At the PET-MAD-S 1.6 (machine-learned potential) level, Co2GaAl (P4/mmm) (+2% biaxial strain in the (110) plane) (remark: without LO-TO splitting) shows a highest zone-center phonon frequency of 367 cm⁻¹.